Simulation summary

- Co5GaC2 [Immm]: PBEsol (remark: not the ground state) enthalpy of formation -0.06 eV/atom
- Cs2KLi3Se3O12 [Imm2]: PBEsol enthalpy of formation -1.47 eV/atom